Task: estimate the r2SCAN+U result for Tl2InPuCl6 (thallium indium plutonium chloride) (P21/c).
Answer: site moments (Pu) 4.72 μB

Q: What does r2SCAN give for LiNdP4N8 (Pnma) (remark: 4f levels left out)?
A: The gap slope with pressure is 22.8 meV/GPa, the computed gap slope with log volume is -3.72 eV, the computed least direct gap slope with log volume is -3.07 eV and the hydrostatic bulk modulus is 163 GPa.

Q: What does r2SCAN give for EuBr2·H2O (Pnma)?
A: The mean electron mass is 0.40 m_e.

Task: estimate the r2SCAN result for SrMg6Cu2 (P4/mmm).
Answer: permittivity at 633 nm (ε1) -20 and permittivity at 633 nm (ε2) 12

Q: What does r2SCAN give for intermetallic Ni2CuZn4 (I4/mmm)?
A: The states at the Fermi level per eV per atom of its element (Ni 3d) is 0.46, the states at the Fermi level per eV per atom of its element (Cu 3d) is 0.066 and the states at the Fermi level per eV per atom of its element (Zn 3d) is 0.008.

Q: What does r2SCAN give for Ac2MnO2Se2 (P-4m2)?
A: The sizes of spin moments (with spin-orbit coupling, Mn) is 4.23 μB.

Task: estimate the r2SCAN result for orthorhombic strontium metaplumbate.
Answer: hole mass (along a) 0.89 m_e, hole mass (along c) 1.4 m_e and hole mass (along b) 1.8 m_e

Task: estimate the r2SCAN+rVV10 shifted to the HSE06 gap result for C18H16N2O2S2 (P-1).
Answer: refractive index at 589 nm (at 58° from b) 1.79, refractive index at 589 nm (at 30° from a) 1.96 and refractive index at 589 nm (at 10° from c) 2.08

Q: What does r2SCAN give for ZrMn4Ge6 (Fmm2)?
A: The nearest neighbours (Mn–Ge) is 2.33 Å and the nearest neighbours (Zr–Ge) is 2.91 Å.

Task: estimate the r2SCAN result for Ti5Co4Pd (P4/mmm).
Answer: bulk modulus 157 GPa

Task: estimate the r2SCAN+rVV10 result for CsMo3Se3 (cesium molybdenum selenide) (P63/m).
Answer: electrons per atom (filled shells, Cs 5p) 6.0, band centre from the Fermi level (filled shells, Cs 5p) -9.67 eV, electrons per atom (filled shells, Mo 4d) 5.2, band centre from the Fermi level (filled shells, Mo 4d) -3.31 eV, electrons per atom (filled shells, Se 4p) 4.6 and band centre from the Fermi level (filled shells, Se 4p) -4.06 eV

Q: What does r2SCAN give for K3As2Br6Cl3 (P-3m1)?
A: The r2SCAN gap without the coupling is 2.14 eV.

Task: estimate the r2SCAN+rVV10 result for C44H32 (P-1).
Answer: mean Bader charge (C) -0.02 e and mean Bader charge (H) 0.03 e

Task: estimate the r2SCAN+rVV10 result for BaAu2Te2S6 (P-1).
Answer: volume 30.5 Å³/atom

Task: estimate the r2SCAN result for Sr2Cu4GeSi3 (P-4m2).
Answer: interband ε2 (0.5 eV) 47, interband ε2 (0.75 eV) 26, interband ε2 (1 eV) 17, interband ε2 (1.25 eV) 20, interband ε2 (1.5 eV) 15 and interband ε2 (2 eV) 7.9

Task: estimate the r2SCAN result for intermetallic Y14ScMg (Amm2).
Answer: mean Bader charge (Y) 0.11 e, mean Bader charge (Sc) -0.27 e and mean Bader charge (Mg) -1.10 e